Simulation summary

r2SCAN with HSE06's shift run on amorphous Al24.3Zr9Si4.1O62.6 (remark: a learned potential made the glass) finished: theoretical Tauc gap = 5.51 eV, refractive index at 633 nm = 1.795
r2SCAN with HSE06's shift run on amorphous Hf25.2Al9.8O65 (remark: a learned potential made the glass) finished: theoretical Tauc gap = 5.61 eV, refractive index at 633 nm = 2.010
r2SCAN with HSE06's shift run on amorphous Si–Ca–B–Zr–O–N (32.8 at.% Si, 3.8 at.% Ca, 3.4 at.% B, 2.6 at.% Zr, 13.2 at.% O and 44.2 at.% N) (remark: a learned potential made the glass) finished: theoretical Tauc gap = 3.90 eV, refractive index at 633 nm = 1.979
r2SCAN with HSE06's shift run on amorphous Ge29Sb23Te41Se7 (remark: a learned potential made the glass; this method failed a lab check: Tauc gap, between like materials) finished: theoretical Tauc gap = 0.410 eV
r2SCAN with HSE06's shift run on amorphous Hf54Si33Al13 oxynitride with 17% N (remark: a learned potential made the glass) finished: theoretical Tauc gap = 4.47 eV, refractive index at 633 nm = 1.968
r2SCAN with HSE06's shift run on amorphous Al21.4Hf15.5O63.1 (remark: a learned potential made the glass) finished: theoretical Tauc gap = 5.73 eV, refractive index at 633 nm = 1.888
r2SCAN with HSE06's shift run on amorphous GeAsTeSe (atomic ratio Ge:As:Te:Se = 25:14:18:43) (remark: a learned potential made the glass; this method failed a lab check: Tauc gap, between like materials) finished: theoretical Tauc gap = 0.982 eV
r2SCAN with HSE06's shift run on amorphous Hf23.9Al6Y5.3O64.8 (remark: a learned potential made the glass) finished: theoretical Tauc gap = 5.66 eV, refractive index at 633 nm = 2.009
r2SCAN with HSE06's shift run on amorphous Sn73Al27 oxide (remark: a learned potential made the glass) finished: theoretical Tauc gap = 2.66 eV, refractive index at 633 nm = 1.986
r2SCAN with HSE06's shift run on amorphous Hf26.5Sr10.3O63.2 (remark: a learned potential made the glass) finished: theoretical Tauc gap = 5.42 eV, refractive index at 633 nm = 1.973
r2SCAN with HSE06's shift run on amorphous Ta51Al49 oxide (remark: a learned potential made the glass) finished: theoretical Tauc gap = 4.97 eV, refractive index at 633 nm = 1.907
r2SCAN with HSE06's shift run on amorphous Ge15.7Ta15.1O69.2 (remark: a learned potential made the glass) finished: theoretical Tauc gap = 4.96 eV, refractive index at 633 nm = 1.894
r2SCAN with HSE06's shift run on amorphous Al13.6La13.6Hf8.3Ti2.3O62.1 (remark: a learned potential made the glass) finished: theoretical Tauc gap = 5.10 eV, refractive index at 633 nm = 1.947
r2SCAN with HSE06's shift run on amorphous In20.2Sn9.1W5.6O65.2 (remark: a learned potential made the glass) finished: theoretical Tauc gap = 2.99 eV, refractive index at 633 nm = 2.098
r2SCAN with HSE06's shift run on amorphous Sn17.9Al6.7Si6.7In3.9O64.9 (remark: a learned potential made the glass) finished: theoretical Tauc gap = 3.01 eV, refractive index at 633 nm = 1.905
r2SCAN with HSE06's shift run on amorphous La34Hf31Ti19Al16 oxide (remark: a learned potential made the glass) finished: theoretical Tauc gap = 4.57 eV, refractive index at 633 nm = 2.048